First-principles data

With r²SCAN+rVV10//rev-vdW-DF2, we obtain for the reaction CuCl* + Al* → AlCl* + Cu* on Al/Cu-terminated η2-CuAl(001) (axes b < c < a) (remark: the same calculation in rev-vdW-DF2 missed its lab check; the saddle is only one stage's, and another may be higher; DFT didn't follow the whole path) a transition-state energy relative to the separately adsorbed reactants of 0.73 eV. With RPBE//rev-vdW-DF2, we obtain for the reaction NH* + O* → OH* + N* on Si/Ti-terminated C54-TiSi2(131) (axes a < b < c) a transition-state energy relative to the separately adsorbed reactants of 1.95 eV.